Simulation summary

Bi_Mg (site 1 of 4) in Mg₇ZnS₈ (magnesium zinc sulfide) [Cmmm] (sublattice concentration 1/21) was studied in LDA (remark: doubtful: it includes the strain energy of another functional's geometry), where its energy of substitution equals 4.10 eV.
P_Te in Se₃TeW₂ [P3m1] (sublattice concentration 1/4) was studied in PET-OMat-S+D3(BJ) (machine-learned potential), where its energy of substitution equals -0.16 eV.